[r2SCAN] BaPd4Sb3 in Cmcm: formation energy from the elements = -0.66 eV atom⁻¹
[r2SCAN+rVV10] CsSm5Te8 in C2/m: formation energy from the elements = -1.67 eV atom⁻¹
[r2SCAN] CaZn2Al2Ge2 in P-3m1: atomic volume = 20.4 Å3/atom
[HSE06] orthorhombic dicalcium silicide: calculated bandgap energy = 0.71 eV [expt.: band gap = 0.9 eV (298 K)]